Computed values

At the r2SCAN meta-GGA level, NiRh2Te4 (C2/m) shows a d ln M/d ln V of 5.32 and a bulk modulus of elasticity of 75.0 GPa.
At the r2SCAN+U+rVV10 level, NiMnCl4 (P2/m) shows an a-axis hole effective mass of 2.1 m_e and a hole effective mass along the b axis of 2.5 m_e.